First-principles data

We ran DFT (r2SCAN) on Sr3Ni4Si4 [Immm] and found that its occupation n_3d per Ni atom is 9.0, its DOS-weighted average of E − E_F over occupied Ni 3d states is -1.89 eV, its occupation n_3p per Si atom is 3.4 and its DOS-weighted average of E − E_F over occupied Si 3p states is -2.75 eV.
We ran DFT (r2SCAN) on SrEuAg2S2F2 [P4mm] and found that its magnetization is 0.54 T and its spin polarization of the density of states at the Fermi level is 86 %.
We ran r²SCAN+rVV10 on BaCu2AlSe4 [I222] and found that its reflectivity at 450 nm is 21 %, its reflectivity at 550 nm is 17 %, its reflectivity at 633 nm is 15 % and its reflectivity at 650 nm is 14 %.
We ran r²SCAN+rVV10 on InCl4 [C2/m] and found that its Cl–Cl nearest-neighbor distance is 1.99 Å and its first-neighbor distance r(In–Cl) is 2.53 Å.
We ran r²SCAN+rVV10 on Ba6TeSe3Cl2 [C2/m] and found that its occupation n_5p per Ba atom is 6.0, its DOS-weighted average of E − E_F over occupied Ba 5p states is -14.90 eV, its occupation n_5s per Te atom is 1.8, its DOS-weighted average of E − E_F over occupied Te 5s states is -11.81 eV, its occupation n_5p per Te atom is 5.4 and its DOS-weighted average of E − E_F over occupied Te 5p states is -3.58 eV.
When BaSrCu4Si2 [P-6m2] is calculated with DFT (r2SCAN), the interband ε_2 at 3 eV is 6.4 and the interband ε_2 at 5 eV is 5.2.
We ran DFT (r2SCAN) on LaAu11Zn [C2/m] and found that its absorption cross section per unit volume of a small sphere in water from 400 to 700 nm is 24 μm²/μm³ and its absorption cross section per unit volume of a small sphere in water from 700 to 1350 nm is 3.6 μm²/μm³.
We ran DFT (r2SCAN) on La2Co2Al [C2/c] and found that its d ln μ/d ln V of the magnetic moment μ is 4.64 and its bulk modulus B is 58.7 GPa.
When CrPd6Cu [P4/mmm] is calculated with DFT (r2SCAN), the net magnetic moment μ is 0.00 μ_B/atom.
When Cs2PaTeI5 [I4mm] is calculated with r²SCAN+rVV10 shifted to the HSE06 gap, the calculated offset of the absorption onset above the band gap is 0.27 eV, the lowest photon energy with direct absorption coefficient α_dir ≥ 10 μm⁻¹ is 2.70 eV, the direct absorption coefficient at 589 nm is 0.010 per μm and the ideal solar cell efficiency for a 0.5 μm thick absorber with direct absorption only is 14.5 %.
When CuHgSI [Pna2_1] is calculated with r²SCAN+rVV10, the stiffness coefficient c44 is 11.2 GPa, the stiffness coefficient c55 is 11.5 GPa and the stiffness coefficient c66 is 13.2 GPa.
When Ti3N [R-3c] is calculated with DFT (r2SCAN), the first-neighbor distance r(Ti–N) is 2.07 Å.